{"formula": "bare Pt(111)", "case": "reaction MoOF4 → MoF4* + O*, 1.07 nm² cell", "xc": "r²SCAN+rVV10", "remark": "its electronic state is in doubt", "transition-state Bader charge of the reacting Mo atom [e]": 2.57, "transition-state Bader charge of the reacting O atom [e]": -0.81}
{"formula": "(2×1) oxygen-covered Mo(110) surface at half-monolayer coverage in threefold sites", "case": "reaction H2O → OH* + H* (dissociative adsorption), 1.12 nm² cell", "xc": "r²SCAN+rVV10", "transition-state Bader charge of the reacting Mo atom [e]": 0.40, "transition-state Bader charge of the reacting H atom [e]": 0.65}
{"formula": "β-Si3N4(0001) with 6.0 OH and 6.0 NH per nm², carrying the product of O-H* + MoCl5 → O-MoCl4* + HCl", "case": "reaction MoCl4* + H2 → MoHCl3* + HCl, 1.50 nm² cell", "xc": "r²SCAN+rVV10", "remark": "the precursor's own reaction is doubtful; the slab has a lower form", "transition-state Bader charge of the reacting Mo atom [e]": 2.13, "transition-state Bader charge of the reacting Cl atom [e]": -0.41}
{"formula": "α-cristobalite SiO2(101) with 4.9 single Si-OH groups per nm²", "case": "reaction O-MoCl4* + AlHMe2 → O-MoHCl3* + AlMe2Cl (ligand swap with a co-reactant; following O-H* + MoCl5 → O-MoCl4* + HCl; the grafted Mo is bonded to one O of the surface), 1.63 nm² cell", "xc": "r²SCAN+rVV10", "transition-state Bader charge of the reacting Mo atom [e]": 2.11, "transition-state Bader charge of the reacting Cl atom [e]": -0.51, "transition-state Bader charge of the reacting Al atom [e]": 2.37, "transition-state Bader charge of the reacting H atom [e]": -0.36}
{"formula": "bare (110) face of tungsten", "case": "reaction Mo(NtBu)2(NMe2)2 → Mo(NtBu)2(NMe2)* + NMe2* (Mo(NtBu)2(NMe2)2 = bis(tert-butylimido)bis(dimethylamido)molybdenum) at a full inhibitor layer of butanal (bound by butanal → C4H7O* + ½ H2; 4.0 per nm²), less one molecule per cell,, 1.48 nm² cell", "xc": "r²SCAN+rVV10", "remark": "the inhibitors move aside, over an unknown barrier", "transition-state Bader charge of the reacting Mo atom [e]": 2.21, "transition-state Bader charge of the reacting N atom [e]": -1.18}
{"formula": "(0001) face of 4H-SiC with a single OH on every outermost silicon", "case": "reaction O-H* + MoOCl4 → O-MoOCl3* + HCl, 0.98 nm² cell", "xc": "r²SCAN+rVV10", "remark": "on the hexagonally stacked one of this polytype's two terraces", "transition-state Bader charge of the reacting Mo atom [e]": 2.51, "transition-state Bader charge of the reacting Cl atom [e]": -0.44}
{"formula": "monolayer MoS2, with one top S in 16 missing", "case": "etch step NF3(g) → F (on 2 Mo) + NF2 (near the surface, with no covalent bond to it) (NF3 breaking its N-F bond), 1.40 nm² cell", "xc": "r²SCAN+rVV10", "remark": "charges from the smooth valence density", "transition-state Bader charge q of the reacting molybdenum atom [e]": 1.19, "transition-state Bader charge q of the reacting nitrogen atom [e]": 0.80, "transition-state Bader charge q of the reacting fluorine atom [e]": -0.45}
{"formula": "amorphous Al2O3 with 7.2 OH per nm², carrying the product of MoF6 → MoF5* + F* (with one of the surface's O pulled off it and onto the Mo in the product's settled form, so that the unit has no bond to the surface)", "case": "reaction MoOF5* + H2 → MoHOF4* + HF, 1.11 nm² cell", "xc": "r²SCAN+rVV10", "remark": "one patch of a glass that a learned potential made; the precursor's own reaction is doubtful; the slab has a lower form", "transition-state Bader charge of the reacting Mo atom [e]": 2.90, "transition-state Bader charge of the reacting F atom [e]": -0.67}
{"formula": "pristine α-MoO3(010)", "case": "ligand transfer O* + Htfac → O-H* + tfac* (tfac = trifluoroacetylacetonate), which hands tfac to a top Mo atom (originally bonded to 6 O), 1.29 nm² cell", "xc": "r²SCAN+rVV10", "remark": "the slab may be too thin", "transition-state Bader charge of the reacting Mo atom [e]": 2.80, "transition-state Bader charge of the reacting H atom [e]": 0.64}
{"formula": "Cu(111) surface, no adsorbates or surface termination groups", "case": "reaction MoCl3* → MoCl2* + Cl* (further dissociation; following MoCl5 → MoCl4* + Cl* and then MoCl4* → MoCl3* + Cl*; the grafted Mo is bonded to four Cu of the surface), 0.88 nm² cell", "xc": "r²SCAN+rVV10", "transition-state Bader charge of the reacting Mo atom [e]": 1.01, "transition-state Bader charge of the reacting Cl atom [e]": -0.56}
{"formula": "bare C54-TiSi2(001) slab", "case": "reaction MoO2Br2 → MoOBr2* + O*, 1.57 nm² cell", "xc": "r²SCAN+rVV10", "remark": "other bonds change too; the slab has a lower form", "transition-state Bader charge of the reacting Mo atom [e]": 0.88, "transition-state Bader charge of the reacting O atom [e]": -1.43}
{"formula": "bare Ru(0001)", "case": "reaction MoO2Cl2 → MoOCl2* + O* at a full inhibitor layer of butanethiol (bound by BuSH → C4H9S* + ½ H2; 5.7 per nm²), 1.57 nm² cell", "xc": "r²SCAN+rVV10", "remark": "the inhibitors move aside, over an unknown barrier", "transition-state Bader charge of the reacting Mo atom [e]": 1.80, "transition-state Bader charge of the reacting O atom [e]": -0.97}
{"formula": "hydroxylated monoclinic ZrO2(-111), with 4.5 bridging OH per nm², carrying the product of O-H* + MoO2Cl2 → O-MoO2Cl* + HCl", "case": "reaction MoO2Cl* + H2 → MoHOCl(OH)*, 1.33 nm² cell", "xc": "r²SCAN+rVV10", "remark": "the precursor's own reaction is doubtful", "transition-state Bader charge of the reacting Mo atom [e]": 2.61, "transition-state Bader charge of the reacting O atom [e]": -1.10}